{"compound": "interstitial H near the interface of SiO2 on Si(110)", "system": "7.7 Å into the Si from interface 1, bonded to 2 Si at charge +1, bonded to 1 Si at charge -1", "method": "HSE06", "remark": "one site in one model", "net spin moment (charge state +1) [μB]": 0.00, "length of the H atom's shortest bond, to Si (charge state +1) [Å]": 1.59, "intrinsic atomic orbital (IAO) charge of the H atom (charge state +1) [e]": -0.13}
{"compound": "O vacancy next to 2 substitutional N on 2 neighboring O sites, near the interface of amorphous SiO2 on amorphous InGaZnO4", "system": "1.3 Å deep in a-InGaZnO4, measured from interface 1", "method": "HSE06", "remark": "one site in one model", "net spin moment (charge state 0) [μB]": 0.00}
{"compound": "substrate-free 1L 2H-WS2 with one Co adatom", "method": "HSE06", "remark": "such sites, shapes and spins missed their lab check", "net spin moment (charge +1) [μB]": 2, "distance from the Co atom to its nearest neighbour, S (charge +1) [Å]": 2.28, "height of the Co atom above the sheet's outer atomic plane (charge +1) [Å]": 1.29, "Bader charge of the Co atom (charge +1) [e]": 0.69, "distance from the Co atom to its nearest neighbour, S (charge 0) [Å]": 2.31, "height of the Co atom above the sheet's outer atomic plane (charge 0) [Å]": 1.40}
{"compound": "an adatom of Ni on free-standing monolayer 1T-PtS2", "method": "HSE06", "remark": "the same atoms are lower as another defect; the spin is unsure; may be a broken-symmetry spin state; such sites, shapes and spins missed their lab check", "net spin moment (charge 0) [μB]": 0.0}
{"compound": "O vacancy with added NH near the interface of amorphous HfO2 on amorphous In2O3", "system": "1.3 Å deep in a-In2O3, measured from interface 1", "method": "HSE06", "remark": "one site in one model; the passivant doesn't stay bonded at the defect; its depth differs with its charge", "net spin moment (charge state +3) [μB]": 1, "largest Hirshfeld spin of one atom, on N (charge state +3) [μB]": 0.44}
{"compound": "a Ge dangling bond (backed by three Ge) with added F near the interface of Al2O3 on Ge(001)", "system": "0.3 Å into the Ge from interface 1, the upper (001) face of Ge against Al2O3", "method": "HSE06", "remark": "one site in one model; the passivant also bonds to other atoms", "net spin moment (charge state 0) [μB]": 0.00, "length of the F atom's shortest bond, to Al (charge state 0) [Å]": 1.919, "intrinsic atomic orbital (IAO) charge of the F atom (charge state 0) [e]": -0.53}
{"compound": "Ga-site Sn with added H close to the a-HfO2/a-InGaZnO4 interface", "system": "6.2 Å deep in a-InGaZnO4, measured from interface 1", "method": "HSE06", "remark": "one site in one model", "net spin moment (charge state 0) [μB]": 0.00}
{"compound": "individual NO molecule on an unsupported, one-atom-thick h-BN membrane perforated by removing one six-atom ring, with each of the 6 rim atoms bonded to one hydrogen atom", "system": "at the maximum of the minimum-energy path through the sheet", "method": "RPBE-D3(0) on r²SCAN+rVV10 geometries", "remark": "the molecule can also react with the sheet", "net spin moment [μB]": 1}